First-principles data

- monoclinic CdIn5Ga2As6Sb2 (Cm), widely separated impurity pair: r2SCAN calculated energy gap between occupied and unoccupied states 0.000 eV
- monoclinic BaBOF3 (P2_1/c), Ge atom occupying a B lattice site, 1 out of 8: DD-RSH-CAM calculated energy gap between occupied and unoccupied states 5.206 eV, total spin moment ms of the cell 1 Bohr magnetons, highest spin moment of any atom 0.171 Bohr magnetons
- trigonal W2STe3 (P-3m1), Ta atom occupying a W lattice site (next to 6 Te), 1 out of 12: rVV10 calculated energy gap between occupied and unoccupied states 0.000 eV
- cubic Ag3AuSe2 (I4_132), Bi atom occupying a Se lattice site, 12.5% Bi-doped: HSE06 calculated energy gap between occupied and unoccupied states 0.000 eV
- trigonal Pb2CdSeTe2 (P-3m1): PBEsol calculated energy gap between occupied and unoccupied states 0.061 eV
- rhombohedral RbGdO2 (R-3m), N atom occupying an O lattice site, 1 out of 14: HSE06 calculated energy gap between occupied and unoccupied states 2.252 eV, total spin moment ms of the cell 50 Bohr magnetons, highest spin moment of any atom 6.947 Bohr magnetons
- rhombohedral TiCoPtAl (R3m), neutral Ti vacancy, supercell size: 32 atoms: r2SCAN (remark: doubtful: the moment doesn't fit the electron count, so bands are partly filled on this k-mesh) calculated energy gap between occupied and unoccupied states 0.000 eV
- In5AlAs2Sb4 (P1), neutral As-on-Sb antisite (site 4 of 4), 36-atom cell: HSE06 calculated energy gap between occupied and unoccupied states 0.173 eV